Simulation summary

WMoN2 [P3m1], neutral N vacancy (next to 1 Mo and 3 W), 36-atom cell, from the pure elements
functional: LDA
E_form: 1.83 eV

Li2TaNbO6 [R3], neutral Nb-on-Ta antisite, 40-atom cell, from the pure elements
functional: PBEsol
E_form: 0.44 eV

MoWSSe3 [P3m1, No. 156], neutral Se monovacancy (site 2 of 3), supercell size: 24 atoms, reference: pure elements
functional: vdW-DF
remark: doubtful: it includes the strain energy of another functional's geometry
E_form: 1.95 eV

NiCoSi4 [P-1, No. 2], neutral Ni monovacancy, supercell size: 36 atoms, reference: pure elements
functional: PBE
remark: doubtful: it includes the strain energy of another functional's geometry
E_form: 2.15 eV

VZrSe4 [Pc, No. 7], neutral interstitial vanadium, supercell size: 24 atoms, reference: pure elements
functional: PET-OMat-S (machine-learned potential)
E_form: -0.77 eV

CsSb2S4 [P-1], neutral Sb vacancy (site 2 of 2), 28-atom cell, from the pure elements
functional: vdW-DF-cx
remark: doubtful: it includes the strain energy of another functional's geometry
E_form: 3.11 eV

Cu3KO2 [R-3m, No. 166], neutral O monovacancy, supercell size: 24 atoms, reference: pure elements
functional: PBE+D4
remark: doubtful: it includes the strain energy of another functional's geometry
E_form: 2.79 eV

Fe4TaCa [F-43m, No. 216], neutral Ta monovacancy, supercell size: 24 atoms, reference: pure elements
functional: MACE-MPA-0 (machine-learned potential)
E_form: 0.71 eV

Ge3Si3N8 [P-6, No. 174], neutral interstitial O, supercell size: 28 atoms, reference: pure elements
functional: PBE+D3(BJ)
remark: doubtful: it includes the strain energy of another functional's geometry
E_form: 1.21 eV

Al4TaTi [Amm2, No. 38], neutral Al monovacancy (site 2 of 4), supercell size: 36 atoms, reference: pure elements
functional: rSCAN
remark: doubtful: it includes the strain energy of another functional's geometry
E_form: 1.75 eV

CuPt-type GaInAs2, neutral As on the In site, supercell size: 28 atoms, reference: pure elements
functional: PBEsol+D3(BJ)
remark: doubtful: it includes the strain energy of another functional's geometry
E_form: 1.61 eV

Sn2GeSi3N8 [Pm, No. 6], neutral Si on the Sn site (site 2 of 2), supercell size: 28 atoms, reference: pure elements
functional: SevenNet-l3i5 (machine-learned potential)
E_form: -3.58 eV

GaIn3Se3S [P3m1, No. 156], neutral Se monovacancy (site 2 of 3), supercell size: 32 atoms, reference: pure elements
functional: PBE+D3(BJ)
remark: doubtful
E_form: 3.03 eV

NiRuSi2 [Pmn2_1, No. 31], neutral Ru on the Ni site, supercell size: 32 atoms, reference: pure elements
functional: LDA
remark: doubtful: it includes the strain energy of another functional's geometry
E_form: 0.37 eV

TiZrN2 [P4/mmm, No. 123], neutral Zr monovacancy, supercell size: 32 atoms, reference: pure elements
functional: r²SCAN
remark: doubtful: it includes the strain energy of another functional's geometry
E_form: 3.66 eV

In2Ag9Au [P4/mmm, No. 123], neutral Au on the In site, supercell size: 24 atoms, reference: pure elements
functional: PBEsol
E_form: 0.04 eV

zinc silicon nitride [R3m, No. 160], neutral N monovacancy (next to 1 Si), supercell size: 28 atoms, reference: pure elements
functional: PBEsol
E_form: 1.89 eV

clausthalite (lead monoselenide), neutral Se on the Pb site, 32-atom cell, Se-rich growth conditions
functional: PET-OMat-S (machine-learned potential)
remark: doubtful: it includes the strain energy of another functional's geometry
E_form: 1.34 eV

GeSi2N4 [P2_1/m, No. 11], neutral Si monovacancy (site 1 of 2), supercell size: 28 atoms, reference: pure elements
functional: optB88-vdW
remark: doubtful: it includes the strain energy of another functional's geometry
E_form: 11.04 eV

ZrHfS4 [P-3m1, No. 164], neutral interstitial S, supercell size: 36 atoms, reference: pure elements
functional: SevenNet-0+D3(BJ) (machine-learned potential)
E_form: 0.97 eV

HfSnPtSe6 [P3m1], neutral Se vacancy (site 4 of 6), 36-atom cell, from the pure elements
functional: PET-OMat-S (machine-learned potential)
remark: doubtful: it includes the strain energy of another functional's geometry
E_form: 3.39 eV

hafnium titanate [Pc, No. 7], neutral interstitial H, supercell size: 24 atoms, reference: pure elements
functional: PBEsol
E_form: 0.96 eV

PdMnAs [P31m, No. 157], neutral As monovacancy (next to 3 Mn and 6 Pd), supercell size: 27 atoms, reference: pure elements
functional: SevenNet-l3i5 (machine-learned potential)
E_form: -0.01 eV

ZnCdMg2O4 [Pmm2, No. 25], neutral O monovacancy (site 1 of 4), supercell size: 32 atoms, reference: pure elements
functional: LDA
remark: doubtful: it includes the strain energy of another functional's geometry
E_form: 5.32 eV